{"compound": "Pb3GeSe4", "space_group": "Pm", "method": "r²SCAN+rVV10", "hole effective mass mh* harmonically averaged over directions [m_0]": 0.391, "Hill shear modulus [GPa]": 12.72, "E_VRH [GPa]": 32.62, "frequency of the highest optical mode at Γ in the computed cell [1/cm]": 216.7, "alloy formation enthalpy from the R-3m parent compounds GeSe and PbSe [meV per atom]": 23.33, "Poisson's ratio νH in the Hill approximation": 0.283}
{"compound": "Ca4H7F", "space_group": "P-43m", "method": "PBEsol+D3", "hole effective mass mh* harmonically averaged over directions [m_0]": 0.287, "Hill shear modulus [GPa]": 34.32, "E_VRH [GPa]": 83.90, "frequency of the highest optical mode at Γ in the computed cell [1/cm]": 1086, "alloy formation enthalpy from the Fm-3m parent compounds CaF2 and CaH2 [meV per atom]": 0.233, "Poisson's ratio νH in the Hill approximation": 0.223}
{"compound": "alpha-ZrNCl", "space_group": "Pmmn", "method": "r²SCAN+D3(BJ)", "remark": "doubtful", "hole effective mass mh* harmonically averaged over directions [m_0]": 0.716}
{"compound": "BeSiSb2", "space_group": "I-42d", "method": "DFT-LDA", "hole effective mass mh* harmonically averaged over directions [m_0]": 0.157}
{"compound": "Ca2In2S5", "space_group": "P-3m1", "method": "rSCAN", "hole effective mass mh* harmonically averaged over directions [m_0]": 0.746}
{"compound": "La2YCu3O6", "space_group": "C2/m", "method": "DFT-LDA", "hole effective mass mh* harmonically averaged over directions [m_0]": 1.711}
{"compound": "CdZn3Se2Te2", "space_group": "Cm", "method": "mBEEF", "hole effective mass mh* harmonically averaged over directions [m_0]": 0.278}
{"compound": "NbSe2Br2", "space_group": "C2/m", "system": "2D sheet, 1 layer", "method": "MS1", "remark": "doubtful", "hole effective mass mh* harmonically averaged over directions [m_0]": 3.808}
{"compound": "WSe3O12", "space_group": "R-3", "method": "DFT (PBEsol)", "hole effective mass mh* harmonically averaged over directions [m_0]": 2.169, "alloy formation enthalpy from the R-3c parent compounds WO3 and SeO3 [meV per atom]": 4.751}
{"compound": "NbSeSI2", "space_group": "P-1", "method": "DFT-LDA", "hole effective mass mh* harmonically averaged over directions [m_0]": 1.429}
{"compound": "Ag2CdSiS3Se", "space_group": "Cm", "method": "MS0", "remark": "doubtful", "hole effective mass mh* harmonically averaged over directions [m_0]": 0.912}
{"compound": "Ba2PbSrO4", "space_group": "Cmmm", "method": "DFT (PBEsol)", "remark": "doubtful", "hole effective mass mh* harmonically averaged over directions [m_0]": 0.937}